| Crystal | Symmetry | Case | Theory | Remark | Result |
|---|---|---|---|---|---|
| β-Si$_3$N$_4$ | P6$_3$/m, hexagonal | vacancy-H pair (V$_{\mathrm{N}}$–H$_{\mathrm{i}}$), charge state -2, at the N site coordinated by 3 Si at 1.73–1.74 Å | r²SCAN | such values missed their lab check | N 1s ΔBE (initial state, defective minus perfect crystal, 2-atom average at 2.5 Å from the defect center) -1.82 eV; N 1s ΔBE (initial state, defective minus perfect crystal, 2-atom average at 2.6 Å from the defect center) -0.98 eV; initial-state shift in N 1s core-electron binding energy (ΔCEBE) from its perfect-crystal value, for a single atom 3.0 Å from the defect center -1.52 eV; N 1s ΔBE (initial state, defective minus perfect crystal, 2-atom average at 3.2 Å from the defect center) -1.47 eV; nitrogen 1s initial-state core-level shift (CLS) in binding energy with respect to the pristine crystal, for the one atom with the lower value among 2 inequivalent types 3.4 Å from the center of the defect -0.98 eV; mean N 1s BE shift vs. defect-free bulk in the initial-state approximation (2 atoms 3.4 Å from the defect centre, higher-valued of 2 groups at this distance) -0.91 eV |
| sinoite (Si$_2$N$_2$O) | - | Al-vacancy pair (Al$_{\mathrm{Si}}$–V$_{\mathrm{O}}$), net charge -1 e | r²SCAN | such values missed their lab check | nitrogen 1s initial-state core-level shift (CLS) in binding energy with respect to the pristine crystal, for the one atom with the lower value among 2 inequivalent types 2.2 Å from the center of the defect -1.43 eV; N 1s BE shift vs. defect-free bulk in the initial-state approximation (single atom 2.2 Å from the defect centre, higher-valued of 2 environments at this distance) -1.37 eV; initial-state shift in N 1s core-electron binding energy (ΔCEBE) from its perfect-crystal value, for a single atom 2.3 Å from the defect center -1.46 eV; N 1s ΔBE (initial state, defective minus perfect crystal, 2-atom average at 3.1 Å from the defect center) -0.65 eV; initial-state shift in N 1s core-electron binding energy (ΔCEBE) from its perfect-crystal value, for a single atom 3.3 Å from the defect center -0.59 eV; initial-state shift in O 1s core-electron binding energy (ΔCEBE) from its perfect-crystal value, for a single atom 3.3 Å from the defect center -0.69 eV |
| wurtzite AlN | P63mc | C on N's site, charge -1 | r²SCAN | such values missed their lab check | N 1s ΔBE (initial state, defective minus perfect crystal, 10-atom average at 3.1 Å from the defect center) -0.59 eV |
| wurtzite GaN | P6$_3$mc, hexagonal | Si-H pair (Si$_{\mathrm{Ga}}$–H$_{\mathrm{i}}$), net charge 0 e | r²SCAN | such values missed their lab check | initial-state shift in N 1s core-electron binding energy (ΔCEBE) from its perfect-crystal value, for a single atom 1.8 Å from the defect center 0.17 eV; N 1s ΔBE (initial state, defective minus perfect crystal, 2-atom average at 1.9 Å from the defect center) 0.00 eV; initial-state shift in N 1s core-electron binding energy (ΔCEBE) from its perfect-crystal value, for a single atom 2.7 Å from the defect center 0.24 eV; nitrogen 1s initial-state core-level shift (CLS) in binding energy with respect to the pristine crystal, for the one atom with the lower value among 2 inequivalent types 2.9 Å from the center of the defect -0.21 eV; mean N 1s BE shift vs. defect-free bulk in the initial-state approximation (2 atoms 2.9 Å from the defect centre, higher-valued of 2 groups at this distance) -0.07 eV |
| hexagonal BN | - | N monovacancy, using measured cell parameters, net charge -1 | r²SCAN | such values missed their lab check | nitrogen 1s initial-state chemical shift in binding energy, referenced to the perfect lattice and averaged over the 2 atoms in the lower-valued of 2 distinct sets lying 2.4 Å from the centre of the defect -1.06 eV; mean N 1s BE shift vs. defect-free bulk in the initial-state approximation (2 atoms 2.4 Å from the defect centre, higher-valued of 2 groups at this distance) -0.77 eV; N 1s ΔBE (initial state, defective minus perfect crystal, 2-atom average at 2.5 Å from the defect center) -1.09 eV; N 1s ΔBE (initial state, defective minus perfect crystal, 2-atom average at 3.6 Å from the defect center) -0.68 eV |